{"compound": "MoBe₃N₄", "space_group": "P4̄3m, no. 215", "method": "r2SCAN", "energy of formation [eV per atom]": -0.89}
{"compound": "Zn₃Hg₂Se₃", "space_group": "Pmm2, no. 25", "method": "r2SCAN+rVV10", "energy of formation [eV per atom]": -0.56}
{"compound": "Pd₃CaSe₄", "space_group": "Pm3̄n, no. 223", "method": "r2SCAN", "energy of formation [eV per atom]": -0.81}
{"compound": "Cd₂MgRbCsTe₄", "space_group": "P2₁2₁2₁, no. 19", "method": "r2SCAN+rVV10", "energy of formation [eV per atom]": -0.90}
{"compound": "Be₂N₅H₃B₄F₄", "space_group": "P3, no. 143", "method": "r2SCAN+rVV10", "energy of formation [eV per atom]": -1.88}
{"compound": "ScHf₂Pt₃SnGeBi", "space_group": "Imm2, no. 44", "method": "r2SCAN", "energy of formation [eV per atom]": -1.05}
{"compound": "PdCa₈", "space_group": "Fm3̄m, no. 225", "method": "r2SCAN", "energy of formation [eV per atom]": -0.17}
{"compound": "Cr₂Co₄O₉", "space_group": "P3̄c1, no. 165", "method": "r2SCAN", "energy of formation [eV per atom]": -1.68}
{"compound": "Cd₁₅Nd₄S₂₁", "space_group": "P31m, no. 157", "method": "r2SCAN", "energy of formation [eV per atom]": -1.17}
{"compound": "Ge₃Si₄H₂Se₃Cl₆", "space_group": "P2₁/c, no. 14", "method": "r2SCAN+rVV10", "energy of formation [eV per atom]": -0.70}
{"compound": "GaNi₃Ge₂", "space_group": "P6/mmm, no. 191", "method": "r2SCAN", "energy of formation [eV per atom]": -0.31}
{"compound": "TaHf₂ScO₈", "space_group": "Immm, no. 71", "method": "PBE0", "energy of formation [eV per atom]": -3.47}
{"compound": "Fr2Si4O9", "space_group": "P-1", "method": "r2SCAN", "energy of formation [eV per atom]": -2.84}
{"compound": "hexagonal CuS", "method": "r2SCAN", "energy of formation [eV per atom]": -0.28, "expt.": "formation enthalpy = -53.1 kJ/mol (covellite, 298.15 K)"}
{"compound": "Ga₂Pt₃", "space_group": "R3̄c, no. 167", "method": "PBEsol", "energy of formation [eV per atom]": -0.45}
{"compound": "GaHf₂C", "space_group": "P6₃/mmc, no. 194", "method": "r2SCAN", "energy of formation [eV per atom]": -0.86}
{"compound": "Mo₂CuO₇", "space_group": "P2/c, no. 13", "method": "r2SCAN+U", "energy of formation [eV per atom]": -1.64}
{"compound": "NbPbTl₃O₅", "space_group": "Cm, no. 8", "method": "HSE06", "energy of formation [eV per atom]": -1.44}
{"compound": "Ta₃HfO₆", "space_group": "R3̄, no. 148", "method": "r2SCAN", "energy of formation [eV per atom]": -2.90}
{"compound": "W₅Nb₄La₄O₂₇", "space_group": "P4/mmm, no. 123", "method": "r2SCAN", "energy of formation [eV per atom]": -2.84}
{"compound": "AlPtGe", "space_group": "F4̄3m, no. 216", "method": "PBEsol", "energy of formation [eV per atom]": -0.66}
{"compound": "Cd₃HgCs₂Te₅", "space_group": "P1̄, no. 2", "method": "r2SCAN", "energy of formation [eV per atom]": -0.75}
{"compound": "Al₂GaZn", "space_group": "P4/mmm, no. 123", "method": "vdW-DF-cx", "energy of formation [eV per atom]": 0.04}
{"compound": "CaO₂", "space_group": "I4/mmm, no. 139", "method": "r2SCAN", "energy of formation [eV per atom]": -2.08, "expt.": "formation enthalpy = -652.7 kJ/mol, or -2.255 eV/atom (298 K)"}
{"compound": "VHgO₃", "space_group": "P1̄, no. 2", "method": "HSEsol", "energy of formation [eV per atom]": -1.78}
{"compound": "PdNb₅Li₂", "space_group": "P4/nmm, no. 129", "method": "r2SCAN", "energy of formation [eV per atom]": -0.10}
{"compound": "SiN₂S₃O₁₄", "space_group": "P321, no. 150", "method": "rev-vdW-DF2", "energy of formation [eV per atom]": -1.11}
{"compound": "VTiPb₂O₆", "space_group": "P4mm, no. 99", "method": "r2SCAN+U", "energy of formation [eV per atom]": -2.31}
{"compound": "Ga₂Pt₃Sb", "space_group": "Cmcm, no. 63", "method": "r2SCAN+rVV10", "energy of formation [eV per atom]": -0.59}
{"compound": "WC-type CrC", "space_group": "P6̄m2, no. 187", "method": "r2SCAN", "energy of formation [eV per atom]": 0.09}
{"compound": "NiCu₂SiO₄", "space_group": "P2/m, no. 10", "method": "r2SCAN+U", "energy of formation [eV per atom]": -1.64}
{"compound": "SnAuHf", "space_group": "F4̄3m, no. 216", "method": "r2SCAN", "energy of formation [eV per atom]": -0.27}